Calculated properties

Q: What does rev-vdW-DF2 give for adsorbed SiHN(C(CH$_3$)(NCH$_3$))(CH$_3$) on the (111) surface of rhodium (remark: some starts fell apart, so it may be short-lived)?
A: The net Bader charge on the adsorbate is 0.69 e, the work function change on adsorption (one adsorbate per 1.01 nm²) is -1.64 eV and the highest harmonic wavenumber of the adsorbate is 3086 cm-1.

Q: What does rev-vdW-DF2 give for IrO(chd) adsorbed on Ir(111) (chd: 1,3-cyclohexadiene)?
A: The net Bader charge on the adsorbate is -0.36 e, the work function change on adsorption (one adsorbate per 1.03 nm²) is -1.16 eV and the highest harmonic wavenumber of the adsorbate is 3043 cm-1.

Q: What does rev-vdW-DF2 give for Ru(cyclo[CCHCHCHCH]) adsorbed on Ru(10-11)?
A: The net Bader charge on the adsorbate is -0.42 e, the work function change on adsorption (one adsorbate per 0.93 nm²) is -0.83 eV and the highest harmonic wavenumber of the adsorbate is 3120 cm-1.

Task: estimate the rev-vdW-DF2 result for adsorbed CH$_3$C(C)CH$_2$ on Mo(110).
Answer: net Bader charge on the adsorbate -1.21 e, work function change on adsorption (one adsorbate per 1.12 nm²) -0.40 eV and highest harmonic wavenumber of the adsorbate 3011 cm-1

Q: What does r2SCAN+rVV10 give for trisilylamine adsorbed on hydroxylated monoclinic HfO2(-111), with 2.3 terminal OH and 2.3 bridging OH per nm² (coverage 0.76 × 10¹⁴ cm⁻², molecular state)?
A: The net Bader charge on the adsorbate is 0.18 e and the vacuum level shift on adsorption is 0.18 eV.

Task: estimate the rev-vdW-DF2 result for CH2C(CH)O adsorbed on Pt(111).
Answer: net Bader charge on the adsorbate -0.12 e, work function change on adsorption (one adsorbate per 1.29 nm²) 0.17 eV and highest harmonic wavenumber of the adsorbate 3004 cm-1

Q: What does rev-vdW-DF2 give for atomic H adsorbed on Al-terminated RuAl(100) precovered with 7.4 Al per nm² (surface cell area 1.07 nm²)?
A: The net Bader charge on the adsorbate is -0.85 e, the work function change on adsorption is -0.05 eV and the highest harmonic wavenumber of the adsorbate is 1081 cm-1.

Q: What does rev-vdW-DF2 give for atomic Si adsorbed on Si-terminated TaSi2(10-12)?
A: The net Bader charge on the adsorbate is 0.05 e, the work function change on adsorption (one adsorbate per 1.53 nm²) is 0.07 eV and the highest harmonic wavenumber of the adsorbate is 295 cm-1.

Task: estimate the r2SCAN+rVV10 result for HfCp(NMe2)3 adsorbed on a free monolayer of WSe2 (coverage 0.66 × 10¹⁴ cm⁻², molecular state).
Answer: net Bader charge on the adsorbate 0.00 e and vacuum level shift on adsorption -0.16 eV

Task: estimate the r2SCAN+rVV10 result for phenol adsorbed on a free monolayer of MoS2 (coverage 0.72 × 10¹⁴ cm⁻², molecular state).
Answer: net Bader charge on the adsorbate 0.04 e and vacuum level shift on adsorption -0.11 eV

Task: estimate the rev-vdW-DF2 result for SiCl$_4$ on Si-terminated C54 TiSi$_2$(111) with 8.8 preadsorbed Si atoms per nm² (surface cell area 1.36 nm²).
Answer: net Bader charge on the adsorbate -0.04 e, work function change on adsorption -0.11 eV and highest harmonic wavenumber of the adsorbate 593 cm-1

Task: estimate the r2SCAN+rVV10 result for NH$_2$/hydroxylated bixbyite In$_2$O$_3$(111), bridging OH density 3.4 nm⁻² (coverage 0.56 × 10¹⁴ cm⁻², molecular state) (remark: a self-trapped state could be lower; the gap nearly closes, so it's sensitive to the cell and method; a bond of the surface opens).
Answer: net Bader charge on the adsorbate 0.22 e, vacuum level shift on adsorption -0.45 eV and magnitude of the adsorbate's Hirshfeld spin moment 0.01 μB

Task: estimate the r2SCAN+rVV10 result for butanal adsorbed on TiN(111), with a full layer of O in the places of the next N (coverage 1.08 × 10¹⁴ cm⁻², molecular state) (remark: an idealized termination; a bond of the surface opens).
Answer: net Bader charge on the adsorbate -0.06 e and work function change on adsorption -2.15 eV

Task: estimate the r2SCAN+rVV10 result for SiH$_3$Cl adsorbed on silicon (100)-(2×1) terminated with one H per dimer atom (coverage 0.85 × 10¹⁴ cm⁻², molecular state).
Answer: net Bader charge on the adsorbate -0.02 e and vacuum level shift on adsorption 0.19 eV

Task: estimate the rev-vdW-DF2 result for Co(Me-amd) adsorbed on Co(0001) (Me-amd: N,N'-dimethylacetamidinate).
Answer: net Bader charge on the adsorbate -0.23 e, work function change on adsorption (one adsorbate per 0.85 nm²) -1.75 eV and highest harmonic wavenumber of the adsorbate 3078 cm-1

Task: estimate the rev-vdW-DF2 result for atomic Al adsorbed on Al/Ni-terminated NiAl(110) precovered with 3.2 I per nm² (surface cell area 0.94 nm²).
Answer: net Bader charge on the adsorbate 0.70 e, work function change on adsorption -0.09 eV and highest harmonic wavenumber of the adsorbate 236 cm-1

Task: estimate the r2SCAN+rVV10 result for HfBr4 adsorbed on α-cristobalite SiO2(101) with 2.4 OSiMe3 and 2.4 OH per nm² (coverage 0.61 per nm², intact) (remark: distant slab atoms move, so it may depend on the cell's size; one of several forms of this termination).
Answer: net Bader charge on the adsorbate 0.03 e and vacuum level shift on adsorption 0.50 eV

Q: What does r2SCAN+rVV10 give for ClF adsorbed on hydroxylated α-Al2O3(0001), with 15.3 bridging OH per nm² (coverage 0.73 per nm², intact)?
A: The net Bader charge on the adsorbate is -0.22 e and the vacuum level shift on adsorption is 0.88 eV.

Task: estimate the rev-vdW-DF2 result for cyclo-C(CCH)CCHCHCH/IrAl(110) (Al/Ir termination).
Answer: net Bader charge on the adsorbate -1.53 e, work function change on adsorption (one adsorbate per 1.02 nm²) -0.56 eV and highest harmonic wavenumber of the adsorbate 3137 cm-1

Q: What does r2SCAN+rVV10 give for SiMe(NMe2)3 adsorbed on bare Cu(111) (coverage 1.14 × 10¹⁴ cm⁻², molecular state)?
A: The net Bader charge on the adsorbate is 0.01 e and the work function change on adsorption is -2.06 eV.

Task: estimate the rev-vdW-DF2 result for ZrCpCl2 adsorbed on Si-terminated ZrSi2(021) (axes c < a < b).
Answer: net Bader charge on the adsorbate 0.00 e, work function change on adsorption (one adsorbate per 0.92 nm²) -0.55 eV and highest harmonic wavenumber of the adsorbate 3158 cm-1

Task: estimate the r2SCAN+rVV10 result for HCl adsorbed on AlN(10-10) with one NH$_2$ on each top Al and one H on each top N (coverage 1.08 × 10¹⁴ cm⁻², molecular state) (remark: at best metastable, as a reacted form is lower in r2SCAN+rVV10).
Answer: net Bader charge on the adsorbate -0.01 e and vacuum level shift on adsorption -0.23 eV

Task: estimate the r2SCAN+rVV10 result for BCl$_3$ over W(110) half covered by a (2×1) O adlayer in threefold hollows (coverage 0.88 × 10¹⁴ cm⁻², molecular state) (remark: at best metastable, as a reacted form is lower in r2SCAN+rVV10).
Answer: net Bader charge on the adsorbate 0.17 e and work function change on adsorption 0.08 eV

Q: What does rev-vdW-DF2 give for cyclo[CH2CH2CH2CH2CH2CH] adsorbed on Al-terminated γ-TiAl(110)?
A: The net Bader charge on the adsorbate is -0.72 e, the work function change on adsorption (one adsorbate per 1.37 nm²) is 0.04 eV and the highest harmonic wavenumber of the adsorbate is 2962 cm-1.